compound & symmetry & case & method & net spin moment [μB/atom] \\
\hline
cubic CrN & Fm-3m & lattice parameters set to NbN values & LAK & 1.50 \\
rhombohedral LaRu2BiO6 & R32 & - & WC & 0.19 \\